First-principles data

Q: What does r2SCAN meta-GGA give for interstitial O near the interface of HfO2 on Si(001) (0.6 Å into the Si from interface 2, the lower (001) face of Si against HfO2, bonded to 2 Si at charge +2, bonded to 2 Si at charge 0) (remark: one site in one model; the same calculation in HSE06 missed its lab check)?
A: The thermodynamic charge-state transition energy (+2/0) from the top of the silicon valence band is 0.12 eV.

Task: estimate the r2SCAN meta-GGA result for a near-interface N vacancy with incorporated O in the Si<sub>3</sub>N<sub>4</sub>/Si(001) stack (a-Si<sub>3</sub>N<sub>4</sub> side of interface 1, d = 0.3 Å) (remark: one site in one model; one charge is only metastable; the defect moves or rebonds away from this site; includes a wider rearrangement of the stack; the same calculation in HSE06 missed its lab check).
Answer: thermodynamic charge-state transition energy (0/-1) from the top of the silicon valence band 2.08 eV

Task: estimate the HSE06 hybrid DFT result for an O vacancy with added H near the interface of Al-doped HfO2/SiO2 on Si(001) (0.5 Å into the amorphous SiO2 from interface 2, the first interface of SiO2 with HfO2) (remark: one site in one model; one charge is only metastable; the passivant doesn't stay bonded at the defect; this method missed its lab check).
Answer: thermodynamic charge-state transition energy (0/-1) from the top of the silicon valence band -0.61 eV

Task: estimate the r2SCAN meta-GGA result for C_Si–H near the SiO<sub>2</sub>-on-Si(001) interface, model 3 (at a depth of 3.6 Å in the Si from interface 1) (remark: one site in one model; one charge is only metastable; the same calculation in HSE06 missed its lab check).
Answer: thermodynamic charge-state transition energy (+1/0) from the top of the silicon valence band -0.27 eV

Task: estimate the HISS result for a Si dangling bond (backed by two N and one O) with added S near the interface of Si4O5N2 on Si(001) (1.9 Å into the amorphous Si4O5N2 from interface 1) (remark: one site in one model; a lower structure may be missing; the same calculation in HSE06 missed its lab check).
Answer: thermodynamic charge-state transition energy (0/-1) from the top of the silicon valence band 0.72 eV